## Mg$_{2}$O$_{3}$Zn in Cmmm, orthorhombic, (010) slab, slab thickness = 6.4 Å
HSE06+BSE results
ground-state direct-exciton binding energy: 1.075 eV
energy of the first bright exciton: 3.274 eV

## Bi$_{4}$Ir$_{4}$S$_{3}$Te in R3, rhombohedral
PET-OMAD-S (machine-learned potential) results
aggregate shear-wave velocity V$_{S}$: 2.369 km s⁻¹
elastic Debye temperature θ$_{D}$: 287.7 K

## GaHf$_{4}$InN$_{2}$ in P$\bar{6}$m2, hexagonal, $\mathrm{O_{N}}$, substituted fraction x = 1/8
HSE06 results
D(E) averaged from about 0.4 eV below to about 0.4 eV above E$_{F}$: 0.283 states/eV per atom

## Pt$_{14}$RhW in P4/mmm, tetragonal, neutral $\mathrm{W_{Pt}}$ (site 4 of 5), 32-atom supercell, referenced to the pure elements
r²SCAN+SOC results
remark: doubtful: it includes the strain energy of another functional's geometry
E$_{f}$: -1.2 eV